Computed values

r2SCAN run on K2MgGe (space group Cmcm), elements: metals finished: minimum site-exchange energy of two unlike atoms = 0.98 eV
HSE06 run on SrTa2O6 (space group Pbcn) finished: static dielectric constant κ = 15; vs measured: SrTa2O6 (phase not stated): static permittivity = 110
r2SCAN run on Li5V12O30 (space group Amm2) finished: V/N = 13 Å³/atom
HSE06 run on Ti7Sn16TeO48 (space group Fmmm) finished: calculated energy band gap = 1.9 eV
PBEsol run on PdPt3Bi4 (space group P-3m1), (10-10)-oriented surface finished: specific surface energy = 0.8 J m-2
r2SCAN run on Zr3TiO (space group Pm-3m) finished: elongation of the crystal's equilibrium form = 1, ECS flatness = 1, Wulff area fraction of the main facet family = 41 %, weighted surface energy γ̄ (Wulff shape) = 1.78 J m-2, E_f of a 5 nm nanoparticle = -0.904 eV/atom, sphericity Ψ of the equilibrium particle shape = 0.94
HSE06+D3 run on CsCaMgBiTe (space group Pnma) finished: calculated smallest valence-to-conduction band separation at the same k-point = 1.65 eV, calculated band gap including spin-orbit coupling = 1.15 eV, ρ = 4.78 g/cm3, energy above the convex hull of competing phases = 159 meV atom⁻¹
PBEsol run on CsK2 (space group Fd-3m) finished: net spin moment = 0.0 μB/atom
r2SCAN+rVV10 run on Zn2In3Sn2N7 (space group P3) finished: formation energy from the elements = -0.1 eV/atom
vdW-DF3-opt2 run on Pb5Sn5Se9S (space group Cm) finished: energy above the convex hull of competing phases = 27 meV atom⁻¹
r2SCAN run on ThTe2 (space group P-3m1) finished: elastic shear modulus = 9 GPa, Young's modulus = 22 GPa
r2SCAN run on Mg3Pt5B (space group P6_3/mcm) finished: net spin moment = 0.0 μB/atom